{"formula": "K2CuNbO4", "sg": "P-6m2", "xc": "GGA-PBEsol", "density of states within about 0.2 eV of the Fermi level [states/eV per atom]": 0.187}
{"formula": "Ga2S3", "sg": "R-3c", "case": "in the unit cell of In2S3", "xc": "PBE+D3(BJ)", "remark": "doubtful", "density of states within about 0.2 eV of the Fermi level [states/eV per atom]": 0.033}
{"formula": "CSi3Ti4", "sg": "Fmmm", "xc": "GGA-PBEsol", "density of states within about 0.2 eV of the Fermi level [states/eV per atom]": 0.552}
{"formula": "Te4Ti5", "sg": "I4/m", "xc": "GGA-PBE", "density of states within about 0.2 eV of the Fermi level [states/eV per atom]": 0.777}
{"formula": "rhombohedral Sb", "case": "uniaxial strain ε = -1% along [11-20]", "xc": "GGA-PBE", "remark": "doubtful", "density of states within about 0.2 eV of the Fermi level [states/eV per atom]": 0.066}
{"formula": "YPbPS", "sg": "P4/mmm", "case": "+2.4% biaxial strain in the (001) plane", "xc": "AM05", "density of states within about 0.2 eV of the Fermi level [states/eV per atom]": 0.084}
{"formula": "AuCdIn8", "sg": "C222", "xc": "LDA", "density of states within about 0.2 eV of the Fermi level [states/eV per atom]": 0.446}
{"formula": "CaHg5", "sg": "P6/mmm", "xc": "GGA-PBEsol", "density of states within about 0.2 eV of the Fermi level [states/eV per atom]": 0.378}